Calculated properties

Compound  Theory  d(Mo–N) of the new bond in the first product [Å]  Mayer bond order (MBO) of the newly formed Mo–N bond in the first product  q_Hirshfeld(Mo) in product 1 [e]  Interatomic distance R(H-Cl) of the newly created bond in the second product [Å]  MBO of the newly formed H–Cl bond in product 2
gas-phase reaction Mo(NH2)3Cl2 + NH3 → Mo(NH2)4Cl + HCl  ωB97X-D3(BJ)  1.93  1.16  0.79  1.28  0.99